When the neutral point defect Li_i in monoclinic AlGa3P2As2 [Pm, #6] (32-atom supercell) is calculated with HSE, the calculated width of the largest electronic gap close to E_F is 1.990 eV and the calculated ε(lowest unoccupied) − ε(highest occupied) is 0.000 eV.
When the point defect Zn_Al (site 5 of 6) in trigonal Al6P5Sb [P3m1, #156] (doped with 16.7% zinc) is calculated with GGA-PBEsol, the DOS near E_F (about ±0.4 eV) is 0.214 states/eV per atom.